Cu<sub>2</sub>SnSe<sub>2</sub>S(010) surface [Cmc2<sub>1</sub>, No. 36] was studied in DFT-r2SCAN, where its E<sub>vac</sub> − E<sub>F</sub> equals 5.11 eV.
BiGaO<sub>3</sub>(001) surface [Pcca, No. 54] was studied in r2SCAN+rVV10, where its semilocal ionisation potential IP = E<sub>vac</sub> − E<sub>V</sub> equals 6.58 eV and its electron affinity χ from a semilocal functional equals 4.20 eV.
Within r2SCAN+rVV10, CeZnSbO [P4/nmm, No. 129] (remark: the magnetic order is undecided) is found to have a net magnetization of 0.25 Bohr magnetons per atom.
Within DFT-r2SCAN, Li<sub>4</sub>Hf<sub>2</sub>Si<sub>3</sub>O<sub>12</sub> [R-3c, No. 167] is found to have a volumetric mass density of 4.41 g/cm3, a signed distance to the hull of all other phases (positive above) of 91 meV per atom and a cohesive energy E<sub>c</sub> of 6.20 eV atom⁻¹.